Relaxed structures from a DFT study of interstitial Ni at the P core of the 90° Shockley partial in GaP (F-43m)

They can include metastable forms and reference structures, such as a clean host or a free molecule. Learned potentials proposed many of the starting structures, and made any amorphous part.

The defect in the dipole's cell (Ga288NiP288, charge -2), relaxed in r2SCAN:
577
Lattice="18.8726 -18.9398 0.0166 21.1277 18.9398 -0.0294 0 0 15.4207" pbc="T T T"
P 19.652 -16.176 0.018
Ga 21.854 -15.383 0.018
P 15.102 -12.984 0.012
P 21.753 -13.022 0.011
Ga 17.327 -12.206 0.013
P 10.567 -9.838 0.018
P 17.284 -9.841 0.009
Ga 19.511 -9.064 0.007
P 19.533 -6.702 0.005
Ga 28.322 -6.021 0.013
Ga 8.262 -5.875 0.018
Ga 15.097 -5.887 0.001
Ga 21.76 -5.917 0.001
P 28.333 -3.704 0.009
P 34.794 -3.578 0.029
P 8.173 -3.514 0.017
Ga 3.655 -2.757 0.019
Ga 17.486 -2.746 0
P 17.823 -0.397 -0.001
Ga 1.069 0.399 0.023
P 20.349 2.762 -0.004
P 34.128 2.783 -0.008
P 13.821 2.895 -0.006
Ga 29.519 3.446 0.049
Ga 22.603 3.549 -0.004
Ga 16.012 3.621 0.001
Ga 36.344 3.589 -0.017
P 22.699 5.915 -0.002
P 29.469 5.851 0.023
P 16.079 5.965 0.005
Ga 18.285 6.735 -0.002
Ga 24.947 6.683 0.004
Ga 31.703 6.709 -0.001
P 11.669 9.061 -0.013
P 18.296 9.09 0.002
P 24.966 9.057 -0.001
Ga 13.871 9.848 0.021
Ga 20.508 9.874 -0.004
Ga 27.201 9.853 0.009
P 20.461 12.235 -0.005
P 27.166 12.227 -0.004
Ga 16.02 13.004 0.008
Ga 22.678 13.019 -0.008
P 22.566 15.38 -0.014
Ga 18.102 16.177 -0.009
Ga 30.491 -2.821 0.134
P 3.313 -0.401 0.074
Ga 7.598 0.393 0.053
P 13.831 12.195 0.056
Ga 13.386 0.598 0.234
P 30.094 -0.542 0.321
Ga 11.165 0.593 1.296
P 11.766 -3.421 1.791
P 10.561 2.838 1.828
P 16.339 -16.155 1.947
Ga 18.553 -15.369 1.948
P 18.438 -13.009 1.942
P 25.051 -12.982 1.915
Ga 13.982 -12.177 1.946
Ga 20.651 -12.231 1.938
P 20.601 -9.875 1.934
P 27.224 -9.858 1.914
P 13.941 -9.809 1.936
Ga 22.811 -9.094 1.933
Ga 29.446 -9.118 1.929
Ga 16.178 -9.034 1.941
P 29.427 -6.789 1.934
P 16.198 -6.669 1.942
P 22.811 -6.748 1.931
P 9.448 -6.627 1.941
Ga 25.021 -5.995 1.926
Ga 18.442 -5.898 1.936
Ga 11.706 -5.807 1.876
P 25.053 -3.662 1.922
P 18.557 -3.537 1.939
Ga 27.244 -2.926 1.923
Ga 14.116 -2.689 1.905
Ga 20.805 -2.745 1.924
P 27.489 -0.631 1.94
P 21.125 -0.393 1.908
P 33.628 -0.41 1.907
Ga 23.402 0.384 1.855
Ga 37.785 0.424 1.913
P 23.727 2.741 1.908
P 4.082 2.763 1.928
P 17.049 2.77 1.926
Ga 26.034 3.475 1.909
Ga 6.252 3.612 1.893
Ga 19.268 3.562 1.925
Ga 32.992 3.608 1.933
Ga 12.724 3.681 1.899
P 19.368 5.926 1.925
P 26.082 5.866 1.918
P 12.771 6.007 1.923
P 32.884 5.965 1.924
Ga 8.379 6.746 1.875
Ga 14.983 6.739 1.93
Ga 21.593 6.713 1.923
P 28.346 9.049 1.933
P 14.982 9.082 1.941
P 21.618 9.08 1.924
Ga 17.184 9.869 1.929
Ga 23.847 9.866 1.923
P 17.139 12.223 1.929
P 23.812 12.235 1.922
Ga 19.338 13.018 1.923
Ga 26.041 13.04 1.925
P 19.227 15.377 1.915
Ga 21.423 16.172 1.912
P 21.133 18.536 1.915
Ga 9.443 -9.025 1.953
Ga 31.605 -5.943 2.003
P 4.824 -3.533 1.954
Ga 33.697 -2.786 1.963
Ga 7.055 -2.684 1.984
P 14.631 -0.375 1.977
Ga 4.459 0.407 1.987
Ga 16.827 0.406 1.951
Ga 31.511 0.451 1.952
P 30.796 2.731 1.954
Ga 28.341 6.645 1.955
P 31.529 -3.594 2.079
P 6.743 -0.328 2.105
Ni 29.537 -0.4 2.505
P 11.315 -0.345 3.522
Ga 26.116 -9.117 3.848
P 12.809 -6.621 3.838
P 28.289 -3.78 3.84
Ga 10.75 -2.637 3.771
P 24.313 -0.429 3.847
Ga 26.537 0.324 3.797
Ga 34.564 0.452 3.845
P 27.132 2.65 3.847
P 13.751 2.773 3.813
P 20.359 2.764 3.848
P 7.292 2.889 3.842
Ga 22.614 3.546 3.834
Ga 15.959 3.558 3.847
Ga 9.488 3.662 3.773
P 22.709 5.918 3.843
P 9.477 6 3.796
Ga 24.958 6.694 3.837
Ga 11.681 6.757 3.848
P 24.985 9.076 3.844
P 20.453 12.223 3.849
P 27.22 12.282 3.847
Ga 22.669 13.01 3.847
P 22.551 15.371 3.843
Ga 18.128 16.182 3.85
P 19.661 -16.173 3.878
Ga 21.865 -15.38 3.876
P 15.107 -12.986 3.873
P 21.754 -13.023 3.867
Ga 17.331 -12.208 3.872
Ga 23.957 -12.233 3.858
P 10.563 -9.856 3.876
P 23.907 -9.885 3.857
P 17.287 -9.846 3.866
Ga 19.512 -9.069 3.864
Ga 12.797 -9.013 3.858
P 26.103 -6.787 3.853
P 19.533 -6.709 3.862
Ga 28.322 -6.079 3.863
Ga 15.075 -5.862 3.869
Ga 21.755 -5.921 3.859
Ga 8.334 -5.771 3.874
P 21.853 -3.564 3.858
P 34.83 -3.583 3.867
P 15.167 -3.493 3.876
P 8.354 -3.357 3.879
Ga 3.633 -2.766 3.871
Ga 24.077 -2.784 3.851
Ga 17.457 -2.73 3.865
P 3.313 -0.406 3.872
P 17.812 -0.383 3.914
P 36.776 -0.387 3.867
Ga 1.088 0.405 3.858
Ga 13.525 0.395 3.886
Ga 20.068 0.406 3.863
P 34.132 2.794 3.867
Ga 29.511 3.321 3.891
Ga 36.352 3.591 3.856
P 29.471 5.777 3.874
P 16.051 5.92 3.854
Ga 18.264 6.707 3.85
Ga 31.693 6.685 3.855
P 11.669 9.089 3.853
P 18.284 9.067 3.852
Ga 13.878 9.852 3.867
Ga 20.497 9.861 3.85
Ga 27.227 9.888 3.851
P 13.848 12.193 3.887
Ga 16.036 13.001 3.86
Ga 30.381 -2.814 4.011
Ga 7.734 0.583 4.105
P 29.772 -0.576 4.591
Ga 9.953 0.582 5.168
P 27.715 -0.615 5.586
P 33.452 -0.436 5.694
P 10.532 2.827 5.683
Ga 25.994 3.52 5.738
Ga 12.734 3.585 5.748
Ga 8.382 6.736 5.74
P 16.342 -16.161 5.818
Ga 18.556 -15.369 5.812
P 18.44 -13.008 5.803
P 25.05 -12.982 5.799
Ga 13.958 -12.203 5.795
Ga 20.656 -12.226 5.798
P 20.609 -9.867 5.793
P 27.226 -9.862 5.775
P 13.928 -9.83 5.784
Ga 16.168 -9.052 5.79
Ga 22.822 -9.079 5.783
Ga 29.44 -9.11 5.799
Ga 9.44 -9.03 5.799
P 29.43 -6.78 5.803
P 16.196 -6.688 5.785
P 22.832 -6.728 5.785
P 9.445 -6.633 5.8
Ga 25.048 -5.97 5.78
Ga 31.627 -5.997 5.838
Ga 18.438 -5.909 5.788
Ga 11.7 -5.811 5.783
P 4.8 -3.559 5.791
P 18.554 -3.55 5.785
P 25.101 -3.626 5.782
P 11.751 -3.421 5.781
Ga 27.309 -2.916 5.754
Ga 20.798 -2.754 5.785
Ga 33.714 -2.804 5.778
Ga 7.017 -2.698 5.788
Ga 14.072 -2.668 5.825
P 21.104 -0.401 5.797
Ga 4.3 0.397 5.833
Ga 16.672 0.415 5.834
Ga 23.328 0.407 5.777
Ga 37.832 0.421 5.787
P 4.076 2.766 5.792
P 17.029 2.768 5.781
P 23.702 2.756 5.769
Ga 6.254 3.611 5.792
Ga 19.261 3.552 5.772
Ga 32.952 3.552 5.805
P 12.761 5.94 5.76
P 19.363 5.92 5.777
P 26.065 5.895 5.768
P 32.857 5.922 5.784
Ga 14.967 6.717 5.78
Ga 21.592 6.704 5.77
Ga 28.33 6.653 5.773
P 14.975 9.068 5.791
P 21.614 9.071 5.775
P 28.342 9.052 5.775
Ga 17.183 9.851 5.779
Ga 23.844 9.852 5.771
P 17.145 12.203 5.778
P 23.803 12.22 5.772
Ga 19.343 13.011 5.78
Ga 26.03 13.021 5.769
P 19.237 15.371 5.777
Ga 21.434 16.173 5.779
P 21.19 18.543 5.785
P 31.572 -3.661 5.865
P 6.487 -0.383 5.863
P 14.378 -0.317 5.943
P 30.727 2.684 5.89
Ga 31.256 0.364 6.131
P 9.799 -0.37 7.374
Ga 10.396 -2.663 7.62
P 24.474 -0.41 7.646
Ga 26.779 0.357 7.561
Ga 34.513 0.365 7.61
Ga 9.505 3.631 7.626
P 19.665 -16.173 7.741
Ga 21.865 -15.375 7.735
P 15.081 -13.006 7.728
P 21.763 -13.012 7.725
Ga 17.312 -12.217 7.728
Ga 23.957 -12.187 7.715
P 10.558 -9.856 7.731
P 17.276 -9.851 7.722
P 23.925 -9.84 7.712
Ga 19.507 -9.068 7.72
Ga 26.142 -9.07 7.701
Ga 12.798 -9.046 7.713
P 12.833 -6.667 7.691
P 19.533 -6.704 7.719
P 26.155 -6.72 7.708
Ga 28.374 -5.961 7.722
Ga 8.261 -5.876 7.727
Ga 15.09 -5.894 7.715
Ga 21.762 -5.915 7.713
P 21.869 -3.553 7.713
P 28.427 -3.602 7.71
P 34.815 -3.625 7.703
P 8.172 -3.515 7.727
P 15.21 -3.534 7.71
Ga 3.658 -2.76 7.736
Ga 24.1 -2.759 7.699
Ga 17.477 -2.748 7.715
P 17.809 -0.398 7.716
P 36.74 -0.411 7.69
Ga 20.037 0.411 7.704
P 27.111 2.711 7.666
P 34.094 2.72 7.725
P 7.345 2.776 7.698
P 20.344 2.766 7.705
P 13.822 2.894 7.702
Ga 29.425 3.45 7.75
Ga 16.013 3.623 7.709
Ga 22.597 3.556 7.694
Ga 36.317 3.568 7.715
P 29.44 5.849 7.721
P 22.695 5.92 7.703
P 9.473 5.97 7.66
P 16.079 5.967 7.71
Ga 11.683 6.718 7.686
Ga 18.286 6.735 7.707
Ga 24.944 6.687 7.699
Ga 31.681 6.685 7.708
P 11.673 9.052 7.695
P 18.295 9.089 7.712
P 24.963 9.059 7.704
Ga 13.876 9.834 7.724
Ga 27.201 9.847 7.704
Ga 20.509 9.869 7.707
P 20.462 12.23 7.709
P 27.166 12.223 7.7
Ga 16.037 12.968 7.704
Ga 22.68 13.014 7.705
P 22.57 15.375 7.706
Ga 18.112 16.159 7.701
P 3.328 -0.403 7.803
Ga 1.092 0.402 7.769
Ga 7.6 0.392 7.764
P 13.841 12.178 7.753
Ga 30.653 -2.886 7.876
Ga 13.386 0.597 7.943
P 31.253 -0.595 8.412
Ga 11.165 0.591 9.005
P 33.293 -0.585 9.393
P 11.763 -3.423 9.502
P 27.653 -0.467 9.54
P 10.563 2.836 9.537
P 25.053 -12.982 9.626
Ga 20.654 -12.222 9.649
P 13.908 -9.862 9.646
P 20.614 -9.862 9.644
P 27.222 -9.862 9.624
Ga 22.829 -9.068 9.641
Ga 29.442 -9.139 9.634
P 29.426 -6.81 9.637
P 22.849 -6.712 9.638
P 9.446 -6.628 9.65
Ga 18.431 -5.91 9.646
Ga 25.068 -5.938 9.631
Ga 11.703 -5.809 9.586
P 25.148 -3.579 9.623
Ga 33.73 -2.907 9.649
Ga 27.368 -2.828 9.627
Ga 14.112 -2.689 9.617
Ga 20.797 -2.747 9.636
P 21.11 -0.392 9.625
Ga 23.375 0.401 9.577
Ga 37.74 0.408 9.638
P 4.091 2.762 9.641
P 17.05 2.774 9.637
P 23.702 2.754 9.62
Ga 32.835 3.425 9.64
Ga 25.993 3.507 9.619
Ga 6.256 3.612 9.605
Ga 19.27 3.566 9.639
Ga 12.726 3.677 9.609
P 32.798 5.838 9.63
P 19.368 5.929 9.638
P 26.064 5.886 9.629
P 12.774 6.002 9.632
Ga 8.379 6.742 9.584
Ga 14.986 6.734 9.64
Ga 21.595 6.713 9.636
P 21.618 9.078 9.637
P 28.338 9.062 9.638
Ga 17.185 9.864 9.643
Ga 23.849 9.861 9.636
P 17.136 12.218 9.647
P 23.813 12.229 9.635
Ga 19.337 13.01 9.637
Ga 26.043 13.034 9.635
P 19.22 15.369 9.634
Ga 21.417 16.169 9.628
P 21.105 18.532 9.636
P 16.337 -16.167 9.66
Ga 18.552 -15.369 9.661
P 18.437 -13.009 9.652
Ga 13.915 -12.251 9.654
Ga 16.151 -9.065 9.651
Ga 9.44 -9.025 9.66
P 16.185 -6.692 9.653
Ga 31.62 -6.048 9.73
P 4.828 -3.538 9.667
P 18.549 -3.545 9.651
Ga 7.057 -2.685 9.696
P 14.628 -0.375 9.69
Ga 4.473 0.406 9.707
Ga 16.821 0.409 9.667
P 30.487 2.645 9.732
Ga 28.319 6.667 9.653
P 14.983 9.076 9.651
P 31.569 -3.718 9.835
P 6.752 -0.329 9.819
Ga 29.818 0.346 10.013
P 11.314 -0.344 11.232
Ga 26.59 0.351 11.447
P 12.807 -6.625 11.546
P 28.31 -3.777 11.543
Ga 24.1 -2.771 11.548
Ga 10.75 -2.636 11.482
P 24.368 -0.413 11.532
P 36.58 -0.406 11.511
Ga 34.26 0.378 11.511
P 34.06 2.74 11.549
P 13.752 2.774 11.526
Ga 36.306 3.553 11.543
Ga 9.49 3.658 11.483
P 9.477 5.995 11.505
P 19.668 -16.175 11.582
Ga 21.87 -15.377 11.584
P 15.075 -13.019 11.577
P 21.756 -13.021 11.575
Ga 17.308 -12.226 11.576
Ga 23.958 -12.229 11.567
P 10.56 -9.859 11.581
P 17.277 -9.861 11.573
P 23.91 -9.879 11.566
Ga 19.507 -9.074 11.57
Ga 26.118 -9.113 11.556
Ga 12.791 -9.019 11.565
P 26.107 -6.777 11.56
P 19.537 -6.711 11.567
Ga 28.329 -6.091 11.563
Ga 15.072 -5.866 11.577
Ga 21.762 -5.916 11.562
Ga 8.335 -5.77 11.584
P 21.871 -3.556 11.557
P 34.805 -3.591 11.612
P 15.165 -3.496 11.586
P 8.356 -3.358 11.59
Ga 3.632 -2.769 11.582
Ga 17.454 -2.731 11.575
P 3.309 -0.409 11.579
P 17.81 -0.382 11.627
Ga 1.082 0.401 11.563
Ga 13.523 0.396 11.599
Ga 20.065 0.408 11.582
P 27.084 2.693 11.571
P 20.359 2.766 11.564
P 7.294 2.887 11.552
Ga 22.613 3.55 11.562
Ga 29.407 3.47 11.65
Ga 15.96 3.559 11.56
P 16.051 5.921 11.568
P 22.709 5.92 11.561
P 29.433 5.862 11.605
Ga 11.681 6.748 11.557
Ga 18.264 6.71 11.566
Ga 24.957 6.694 11.565
Ga 31.683 6.682 11.561
P 11.668 9.078 11.561
P 18.282 9.071 11.57
P 24.985 9.075 11.562
Ga 13.883 9.821 11.589
Ga 20.497 9.859 11.565
Ga 27.224 9.891 11.565
P 13.852 12.154 11.627
P 20.451 12.221 11.564
P 27.221 12.283 11.558
Ga 16.028 12.99 11.583
Ga 22.668 13.007 11.559
P 22.549 15.367 11.554
Ga 18.099 16.178 11.556
Ga 30.427 -2.91 11.757
Ga 7.74 0.581 11.818
P 29.844 -0.606 12.237
Ga 9.955 0.582 12.881
P 27.785 -0.634 13.196
Ga 37.744 0.409 13.431
P 10.533 2.827 13.395
Ga 8.379 6.73 13.447
P 16.329 -16.166 13.496
Ga 18.548 -15.376 13.504
P 18.434 -13.013 13.504
P 25.047 -12.986 13.507
Ga 13.958 -12.202 13.504
Ga 20.65 -12.23 13.502
P 20.606 -9.869 13.499
P 27.22 -9.87 13.482
P 13.93 -9.828 13.489
Ga 16.17 -9.051 13.498
Ga 22.819 -9.08 13.491
Ga 29.436 -9.121 13.503
Ga 9.443 -9.025 13.509
P 29.413 -6.794 13.512
P 16.2 -6.687 13.491
P 22.83 -6.727 13.491
P 9.447 -6.629 13.509
Ga 25.047 -5.968 13.489
Ga 18.442 -5.908 13.493
Ga 11.702 -5.809 13.491
P 4.801 -3.56 13.501
P 25.102 -3.618 13.481
P 18.562 -3.548 13.488
P 11.752 -3.419 13.491
Ga 27.32 -2.944 13.465
Ga 20.808 -2.752 13.487
Ga 33.676 -2.792 13.532
Ga 7.018 -2.699 13.498
Ga 14.072 -2.667 13.535
P 21.136 -0.401 13.495
P 33.354 -0.43 13.507
Ga 4.301 0.395 13.537
Ga 16.671 0.415 13.546
Ga 23.377 0.397 13.493
P 4.076 2.764 13.5
P 17.029 2.768 13.494
P 23.709 2.752 13.495
Ga 26 3.507 13.509
Ga 6.254 3.608 13.501
Ga 12.734 3.586 13.461
Ga 19.261 3.553 13.488
Ga 32.936 3.56 13.502
P 12.761 5.941 13.474
P 19.364 5.92 13.491
P 26.069 5.888 13.499
P 32.856 5.929 13.487
Ga 14.968 6.713 13.498
Ga 21.592 6.704 13.488
Ga 28.32 6.684 13.526
P 14.976 9.062 13.517
P 21.615 9.071 13.49
P 28.338 9.073 13.5
Ga 17.179 9.859 13.498
Ga 23.845 9.852 13.488
P 17.136 12.216 13.506
P 23.804 12.219 13.484
Ga 19.335 13.019 13.49
Ga 26.031 13.02 13.481
P 19.221 15.381 13.484
Ga 21.421 16.177 13.48
P 21.132 18.543 13.456
Ga 31.609 -6.013 13.56
P 31.547 -3.679 13.634
P 6.488 -0.384 13.571
P 30.709 2.723 13.553
P 14.377 -0.315 13.655
Ga 31.149 0.41 13.912
P 9.799 -0.37 15.087
Ga 10.397 -2.663 15.331
P 24.531 -0.425 15.345
Ga 26.911 0.302 15.324
Ga 9.504 3.633 15.337
Ga 23.947 -12.203 15.422
P 23.907 -9.861 15.421
Ga 26.121 -9.101 15.409
Ga 12.809 -9.032 15.42
P 26.111 -6.765 15.419
P 12.839 -6.656 15.399
P 21.867 -3.555 15.415
P 15.217 -3.528 15.417
Ga 24.097 -2.762 15.409
P 36.754 -0.394 15.386
Ga 20.056 0.406 15.406
Ga 34.54 0.431 15.351
P 27.193 2.677 15.399
P 7.344 2.776 15.408
P 9.471 5.972 15.37
Ga 11.681 6.725 15.398
